First-principles data

gas-phase dissociative ionization e⁻ + Pd(MeCp)(allyl) → Pd(MeCp) + allyl⁺ + 2 e⁻
functional: B2GP-PLYP-D3(BJ)//ωB97X-D3(BJ)
remark: not checked against measurements
thermochemical threshold energy at 0 K: 11.36 eV

Ni-doped Σ11 (332)[1-10] symmetric tilt grain boundary in bcc Mo, most stable interstitial site, one solute atom per 0.93 nm²
functional: r2SCAN
remark: this method missed its lab check
segregation energy from a substitutional site in bulk Mo (negative if bound): -0.69 eV

the gas-phase oxidative addition Ir(hfac)(CO) + H2O → IrH(hfac)(OH)(CO), hfac: hexafluoroacetylacetonate
functional: transition-state theory with Eckart tunneling on ωB97M-V//ωB97X-D3(BJ)
remark: this method missed its lab check on rates; overstated, as the saddle lies below the reactants; may be far slower at low pressure
log10 of the reaction probability per collision (100 °C, high-pressure limit): 0.0
log10 of the reaction probability per collision (200 °C, high-pressure limit): -0.2
log10 of the reaction probability per collision (300 °C, high-pressure limit): -0.7
log10 of the reaction probability per collision (400 °C, high-pressure limit): -1.2

bare monoclinic HfO2(001), C atom (in C4H13N2Si; bonded to 3 H and N; one of 4 alike) of reacted SiH(NMe2)3 (split into C4H13N2Si (on Hf and O) and C2H6N (on Hf)), coverage 0.95 per nm²
functional: HSE06 ΔSCF on r2SCAN+rVV10 geometries
remark: not checked against measurements; the surface is metastable, as it has a lower form; other products may be lower
core-level C 1s binding-energy shift (relative to C bonded to 3 H and N in gaseous SiH(NMe2)3): 0.18 eV

pseudomorphic Si<sub>0.5</sub>Ge<sub>0.5</sub>/Si(001), Ge atom (bonded to 1 Si at 2.41 Å and 2 Ge at 2.45 to 2.52 Å; 2.1 Å from the defect's centre; 6.2 Å into the Si0.5Ge0.5 from the interface) at a Si vacancy (charge -1; spin moment 1 μB; 4.9 Å into the Si0.5Ge0.5 from the interface) in a stack
functional: HSE06
remark: one small model of the interface
intrinsic-atomic-orbital (IAO) charge of Ge (ground state): -0.15 e

anatase TiO<sub>2</sub> (I41/amd) doped with Si on 6.25% of the Ti sites (1.8×10²¹ cm⁻³), periodic array of neutral dopants, at the undoped r2SCAN lattice, no spin-orbit coupling
functional: HSE06 on r2SCAN geometries
remark: not checked against measurements; other states lie between the host-like edges
computed gap between the doped cell's filled and empty bands (at the sampled k-points): 3.451 eV

bixbyite diindium trioxide [#206], vanadium atom occupying an In lattice site, charge +1, spin 1/2, on the In site with 6 O at a mean 2.19 Å, about C2 symmetry, nucleus: In with 6 O at 2.11 to 2.38 Å, 3.39 Å from the atom with the most spin, mean of 2 alike
functional: DD-PBE0 on HSE06 geometries
remark: the isotropic part lacks core polarization
isotropic ¹¹⁵In hyperfine coupling a: 23.6 MHz
axial ¹¹⁵In hyperfine coupling b (A∥ = a + 2b): 0.54 MHz

amorphous In-Ga oxide (In:Ga = 2:1), O atom (of a hydroxyl; neighbours In at 2.24 Å (which has 3 O), In at 2.29 Å (5 O), In at 2.33 Å (7 O); H at 0.994 Å; 0.99 Å from the defect) at interstitial H (charge -1; as a hydroxyl; nearest metals In at 2.6 Å, In at 2.6 Å, In at 2.6 Å, Ga at 2.8 Å and In at 2.9 Å)
functional: LAK ΔSCF on r2SCAN geometries
remark: a learned potential made the glass; it may ionize in a larger cell; metals trap two of the electrons, and in HSE06 such forms are almost never as stable as charge +1; without the cell's charged background, about 0.2 eV higher per unit of positive charge
core-level O 1s binding-energy shift (relative to its element's mean in the defect-free film): 0.70 eV

reaction Ir(MeCp)(cod)* + O* → Ir(cod)* + cyclo[C(CH3)CH(O)CHCHCH]* on Ir(100), cod: 1,5-cyclooctadiene
functional: harmonic transition-state theory on optB88-vdW//rev-vdW-DF2
remark: the same calculation in rev-vdW-DF2 missed its lab check on barriers; the path may rise further; only an estimate, as no saddle converged
log10 of the forward rate constant in s⁻¹ (200 °C, per site at unit coverages): 12.7
log10 of the forward rate constant in s⁻¹ (300 °C, per site at unit coverages): 12.6
log10 of the forward rate constant in s⁻¹ (400 °C, per site at unit coverages): 12.5
log10 of the backward rate constant in s⁻¹ (300 °C, per site at unit coverages): -14.4

luzonite-type Ga<sub>0.75</sub>Al<sub>0.25</sub>As, P<sub>Ga</sub>, an ordered alloy
functional: r2SCAN
distance from the P atom to its nearest neighbour, As (charge 0): 2.50 Å
displacement of the P atom from the lattice site (charge 0): 0.01 Å
distance from the P atom to its nearest neighbour, As (charge -1): 2.37 Å
displacement of the P atom from the lattice site (charge -1): 1.18 Å

low-cristobalite SiO<sub>2</sub>(101) (single-silanol coverage: 4.9 nm⁻²), band of the antisymmetric Si-O stretch of O bonded to two Si (one mode per cell) at the reacting site after the step O-SiMe3* + SiH2Cl2 → O-SiH2Cl* + SiMe3Cl (earlier: SiMe3(NMe2) binds at O-H and loses NMe2 as HNMe2), 1.6 nm² cell
functional: rev-vdW-DF2
remark: not checked against measurements; the product may have lower forms
infrared intensity (per cell, field normal to the surface): 280 km/mol

a-InGaZnO<sub>4</sub> (6.9 OH/nm²), reaction OH* + EtSH → SEt* + H2O (surface group's replacement), 1.16 nm² cell
functional: r2SCAN+rVV10
remark: not checked against measurements; one patch of a glass that a learned potential made
adsorption energy before reaction (negative if bound): -0.84 eV
reaction energy (from the separated reactants to the separated products, at the best site found): -0.64 eV
reaction energy (from the separated reactants to the adsorbed products, before desorption): -1.00 eV

adsorbate-free rutile-type TiO<sub>2</sub>(110), ligand transfer O* + SiF4 → O-SiF3* + F*, which hands F to a top Ti atom (originally bonded to 5 O), 1.15 nm² cell
functional: r2SCAN+rVV10
remark: sensitive to the slab's thickness
length of the new F-Ti bond in the product: 1.76 Å
length of the new Si-O bond in the product: 1.60 Å

LaF<sub>3</sub> (0001) surface, ligand transfer F* + SnCl4 → Cl* + SnFCl3, which hands Cl to a top La atom (originally bonded to 9 F), 1.33 nm² cell
functional: r2SCAN+rVV10
length of the new Cl-La bond in the product: 2.92 Å

reaction AlCpI2* → AlI2* + (Cp)* on Al-terminated D023-ZrAl3(110)
functional: rev-vdW-DF2
remark: this method puts whole depositions too far uphill
reaction energy (each species adsorbed separately): -0.10 eV

gas-phase protonolysis TS for PtCl2(CO)2 + CH3CH2OH → Pt(CH3CH2O)Cl(CO)2 + HCl, singlet path
functional: ωB97X-D3(BJ)
magnitude of the imaginary frequency: 132 cm-1
total Hirshfeld charge on the first reactant's atoms: -0.08 e

reaction intermediate along the gas-phase insertion pathway from NbF<sub>5</sub> and SiHCl to Nb(SiHClF)F<sub>4</sub>, singlet, with both the old and the new bonds, off the path
functional: ωB97X-D3(BJ)
entropy at 298 K and 1 bar relative to the separated reactants: -159.4 J/(mol K)
Nb-H distance (additional bond between the two reactants): 1.89 Å
Nb-H Mayer bond order (additional bond between the two reactants): 0.55
total Hirshfeld charge on the first reactant's atoms: 0.00 e

NbC (columbium carbide) [#225], Zn diffusion via vacancies, on C's site, paired with a vacancy of C
functional: PBEsol on r2SCAN geometries
remark: not checked against measurements; the ideal crystal is unstable in this method
solute-vacancy binding energy (positive if they attract): -0.07 eV

reaction Ru(CH2CHCHCH2)(PhEt)* → Ru(cyclo[C(CH2CH2)CHCHCHCHCH])(CH2CHCHCH2)* + H* on Ru(10-15) precovered with 5.9 NH per nm², 1.69 nm² cell, PhEt: ethylbenzene
functional: harmonic transition-state theory on rev-vdW-DF2
remark: this method missed its lab check on clean surfaces' barriers; the barrier may be far too high, as the path may not begin at the reactant's lowest pose; the layer rearranges into a higher form than its reference, and a lower one may exist; the search may have missed a lower arrangement of the layer; may be too fast, as any rise to the separated fragments isn't counted
log10 of the reaction probability per collision from the gas (300 °C, if the layer doesn't block it): 0.0

gaseous SiF(NH2), name: amidofluorosilicon
functional: binary-encounter-Bethe (BEB) theory on G0W0 levels//ωB97X-D3(BJ)
remark: not checked against measurements
total electron-impact ionization cross section at 10 eV: 0.0256 Å²
total electron-impact ionization cross section at 12 eV: 0.417 Å²
total electron-impact ionization cross section at 15 eV: 1.12 Å²
total electron-impact ionization cross section at 20 eV: 2.50 Å²
total electron-impact ionization cross section at 30 eV: 4.62 Å²
total electron-impact ionization cross section at 50 eV: 6.43 Å²

a-In–Ga–Zn–O with cation ratio In:Ga:Zn = 2:3:1, O atom (bonded to 1 In, 1 Ga and 1 Zn; 3.57 Å from the defect) at interstitial H (charge +1; as a hydroxyl; nearest metals Ga at 2.5 Å, In at 2.6 Å, In at 2.6 Å, In at 2.8 Å and Zn at 3.2 Å)
functional: HSE06 on r2SCAN geometries
remark: such values missed their lab check; a learned potential made the glass; includes a lasting rearrangement of the glass; the sign means little, as η is near 1
quadrupole coupling C_Q of ¹⁷O: -5.80 MHz

β-Si3N4(0001) with 6.0 F and 6.0 NH per nm², recoil ejection of H from the surface, kick 50° from the outward normal at a random open azimuth to the H atom, which has 1 H-N bond to the surface and lies 0.45 Å below the highest atom, 1.50 nm² cell at 0 K
functional: r2SCAN
remark: not checked against measurements
frozen-atom removal energy (to take neutral H far away with every atom frozen): 5.02 eV

monoclinic ZrO2 [P21/c], Cr on Zr's site, charge 0, spin 1, about C1 symmetry, nucleus: Zr with 7 O at 2.04 to 2.28 Å, 3.1 Å from the atom with the most spin
functional: r2SCAN on HSE06 geometries
remark: not checked against measurements
quadrupole coupling eQVzz/h of ⁹¹Zr: -25.7 MHz

rhombohedral lanthanum aluminium oxide, Ru<sub>La</sub>
functional: HSE06
zero phonon line (electron capture at charge 0): 2.80 eV
relaxation energy (electron capture at charge 0): 1.07 eV
mean phonon energy (electron capture at charge 0): 65 meV
lower bound on the Huang Rhys factor (electron capture at charge 0): 16.5
classical barrier to nonradiative capture (electron capture at charge 0): 0.70 eV
emission peak if radiative (electron capture at charge 0): 1.73 eV

a-In–Ga–Zn–O with cation ratio In:Ga:Zn = 4:1:1, O atom (bonded to 2 In and 1 Zn; 3.40 Å from the defect) at interstitial H (charge -1; as H on metal; nearest metals Zn at 1.6 Å, In at 2.4 Å, Ga at 2.9 Å, In at 3.0 Å and In at 3.0 Å)
functional: r2SCAN
remark: such values missed their lab check; a learned potential made the glass; usually not the lowest form at this charge
quadrupole coupling C_Q of ¹⁷O: 5.27 MHz
field-gradient asymmetry η: 0.73

gaseous LaEt2(NH2), name: amidodiethyllanthanum
functional: CCSD(T)//ωB97X-D3(BJ)
remark: not checked against measurements
vertical ionization energy: 7.54 eV
adiabatic ionization energy: 6.56 eV
adiabatic electron affinity: 0.38 eV
anion vertical detachment energy: 0.63 eV

corundum (aluminum(III) oxide), Si<sub>Al</sub>-C<sub>O</sub>, charge +2, spin 1/2, about C1 symmetry, nucleus: O with 3 Al at 1.88 to 2.00 Å and 1 Si at 1.92 Å, 2.75 Å from the atom with the most spin
functional: PBEsol on HSE06 geometries
isotropic ¹⁷O hyperfine coupling a: -9.49 MHz
axial ¹⁷O hyperfine coupling b (A∥ = a + 2b): -3.59 MHz
quadrupole coupling eQVzz/h of ¹⁷O: 2.92 MHz
net spin on the atom (in its Voronoi cell): 0.021 electrons

amorphous oxide of Ga and Zn in the atomic ratio 1:2, Zn atom (with a share of the trapped electrons; neighbours O at 1.95, 1.95 and 2.02 Å; nearest metal Ga at 2.51 Å; 1.42 Å from the defect) at an O vacancy (charge 0; the missing O was bonded to 1 Ga and 3 Zn; nearest metals Zn at 1.4 Å, Ga at 1.7 Å, Zn at 1.9 Å, Zn at 2.4 Å and Zn at 3.4 Å)
functional: r2SCAN
remark: such values missed their lab check; a learned potential made the glass
quadrupole coupling C_Q of ⁶⁷Zn: 17.6 MHz
field-gradient asymmetry η: 0.37

atomic nitrogen adsorbed on rhodium (111) with CO preadsorbed at 9.9 per nm², 1.01 nm² cell
functional: rev-vdW-DF2
remark: this method missed its lab check on clean surfaces
formation energy (against NH3(g) and H2(g)): 1.08 eV
change in adsorption energy from the clean surface (positive if weaker): 0.73 eV

cubic gallium monophosphide, V<sub>Ga</sub>, net spin 3 μB at charge 0 and 2 μB at charge -1
functional: DD-r2SCAN
remark: the spin is unsure; such values missed their lab check
emission width at 0 K (electron capture at charge 0): 0.16 eV
emission width at 0 K (hole capture at charge -1): 0.14 eV

H<sub>3</sub>PO<sub>4</sub>-facilitated splitting of the Si–N linkage of SiF<sub>3</sub>-NHSiF<sub>3</sub> (a molecular model of silicon nitride) by water in aqueous media, 3 further explicit waters, etchant at 1 mol/L, associative path
functional: PBE0-D3(BJ)/SMD//B3LYP-D4
remark: this method missed its lab check; in ωB97M-V/SMD it lies below a neighboring minimum, so is no barrier from that side
Gibbs energy of the fourth transition state relative to the separated reactants (H transfer, 25 °C): -11.9 kJ/mol

AlN (aluminium nitride) [#186], indium on the aluminum site at the undissociated basal-plane screw dislocation, Burgers vector 1/3⟨11-20⟩, line along ⟨11-20⟩, core structure: shuffle set, in the middle of a six-membered ring, one defect per 12.4 Å of line
functional: HSE06 on r2SCAN geometries
remark: the same calculation in r2SCAN missed its lab check in Si
binding energy to the dislocation (positive if they attract, Fermi level 0.27 eV above the valence band): 1.07 eV
binding energy to the dislocation (positive if they attract, Fermi level 5.28 eV above the valence band): 2.20 eV